Computed values

In3Al3PAs5 [P3m1] by GGA-PBEsol → hole mass (harmonic mean over directions) 0.147 m_e